crystal  case  theory  remark  result
a shorted capacitor of wurtzite AlN (0001) between Ti-ended TiN(111) electrodes  8 cation planes thick, rock-salt TiN strained to fit the film, abrupt single-domain model, with 1/3 N added for each outermost cation at its top interface, polarized toward the top interface  r2SCAN+rVV10  not checked against measurements  out-of-plane polarization Pz of the film's central structure, evaluated at zero field with the nonpolar layered hexagonal phase as the reference 137.7 μC/cm²; electric flux density at the center of the film 139.8 μC/cm²; out-of-plane strain at the film centre with respect to bulk constrained to the same in-plane lattice 0.2 %; avg. out-of-plane polar cation–anion offset (bulk) 0.59 angstrom
shorted thin-film capacitor of wurtzite-structured Al0.75Y0.25N(0001) with C-terminated TaC(111) as top and bottom electrodes  8 cation planes thick, ordered alloy with zigzag chains of the rarer cation, rock-salt TaC strained to fit the film, abrupt single-domain model  r2SCAN+rVV10  not checked against measurements; the electrode is strained by up to 6.2%  out-of-plane polarization Pz of the film's central structure, evaluated at zero field with the nonpolar layered hexagonal phase as the reference 119.3 μC/cm²; electric flux density at the center of the film 121.8 μC/cm²; out-of-plane strain at the film centre with respect to bulk constrained to the same in-plane lattice 0.4 %
short-circuited Ag(001)/PbZr0.5Ti0.5O3(001)/Ag(001) capacitor with a tetragonal P4mm film  16 cation planes thick, ending in (Zr,Ti)O2 below and PbO above, ordered alloy, fcc Ag strained to fit the film, single domain, polarized away from the top interface  r2SCAN+rVV10  not checked against measurements; an interface reacted  zero-field out-of-plane polarisation of the structure at the centre of the film 75.0 μC/cm²; electric flux density at the center of the film 72.9 μC/cm²; out-of-plane strain at the film centre with respect to bulk constrained to the same in-plane lattice -0.9 %
Rh(111)/Pca2_1-Hf0.5Zr0.5O2(111)/Rh(111) junction in short circuit  6 cation planes thick, ordered alloy, fcc Rh strained to fit the film, abrupt single-domain model, polarization counted from cubic fluorite, with 1 O added for each outermost cation at its top interface, polarized toward the top interface  r2SCAN+rVV10  not checked against measurements  normal component of the zero-field polarization for the geometry of the film's central layers, measured from centrosymmetric cubic fluorite 40.4 μC/cm²; electric flux density at the center of the film 42.9 μC/cm²; out-of-plane strain at the film centre with respect to bulk constrained to the same in-plane lattice 0.0 %; avg. out-of-plane polar cation–anion offset (bulk) 0.17 angstrom
a shorted capacitor of polar (Pca21) ZrO2 (111) between Ru(0001) electrodes  6 cation planes thick, hcp Ru strained to fit the film, abrupt single-domain model, polarization counted from cubic fluorite, with 1/2 O removed and 1/2 N added for each outermost cation at its top interface, polarized away from the top interface  r2SCAN+rVV10  not checked against measurements  normal component of the zero-field polarization for the geometry of the film's central layers, measured from centrosymmetric cubic fluorite 35.7 μC/cm²; electric flux density at the center of the film 36.8 μC/cm²; out-of-plane strain at the film centre with respect to bulk constrained to the same in-plane lattice -0.1 %; avg. out-of-plane polar cation–anion offset (bulk) 0.17 angstrom
wurtzite Al0.67Sc0.33N(0001) capacitor with Ru(0001) electrodes under short-circuit boundary conditions  8 cation planes thick, ordered alloy with zigzag chains of the rarer cation, hcp Ru strained to fit the film, abrupt single-domain model, with 2/3 N added for each outermost cation at its top interface, polarized away from the top interface  r2SCAN+rVV10  not checked against measurements  out-of-plane polarization Pz of the film's central structure, evaluated at zero field with the nonpolar layered hexagonal phase as the reference 101.6 μC/cm²; electric flux density at the center of the film 99.2 μC/cm²; out-of-plane strain at the film centre with respect to bulk constrained to the same in-plane lattice -0.4 %; avg. out-of-plane polar cation–anion offset (bulk) 0.50 angstrom
short-circuited TiN(111)/Pca2_1-Hf0.5Zr0.5O2(001)/TiN(111) heterostructure with each electrode terminated by its Ti plane  8 cation planes thick, ordered alloy, rock-salt TiN strained to fit the film, abrupt single-domain model, polarization counted from cubic fluorite, with W in place of all the outermost cations and 1 O added for each outermost cation at its top interface, polarized toward the top interface  r2SCAN+rVV10  not checked against measurements  normal component of the zero-field polarization for the geometry of the film's central layers, measured from centrosymmetric cubic fluorite 64.9 μC/cm²; out-of-plane strain at the film centre with respect to bulk constrained to the same in-plane lattice -0.6 %; avg. out-of-plane polar cation–anion offset (bulk) 0.29 angstrom
short-circuited W(110)/wurtzite Al0.67Sc0.33N(0001)/W(110) capacitor  8 cation planes thick, ordered alloy with zigzag chains of the rarer cation, bcc W strained to fit the film, abrupt single-domain model, with 1/3 N added for each outermost cation at its top interface, polarized toward the top interface  r2SCAN+rVV10  not checked against measurements  out-of-plane polarization Pz of the film's central structure, evaluated at zero field with the nonpolar layered hexagonal phase as the reference 109.5 μC/cm²; electric flux density at the center of the film 111.4 μC/cm²; out-of-plane strain at the film centre with respect to bulk constrained to the same in-plane lattice 0.4 %; avg. out-of-plane polar cation–anion offset (bulk) 0.50 angstrom
a shorted capacitor of wurtzite Al0.67Sc0.33N (0001) between Pt(111) electrodes  8 cation planes thick, ordered alloy with zigzag chains of the rarer cation, fcc Pt strained to fit the film, abrupt single-domain model, with Ga in place of all the outermost cations at its top interface, polarized away from the top interface  r2SCAN+rVV10  not checked against measurements  out-of-plane polarization Pz of the film's central structure, evaluated at zero field with the nonpolar layered hexagonal phase as the reference 109.6 μC/cm²; electric flux density at the center of the film 111.3 μC/cm²; out-of-plane strain at the film centre with respect to bulk constrained to the same in-plane lattice 0.4 %; avg. out-of-plane polar cation–anion offset (bulk) 0.50 angstrom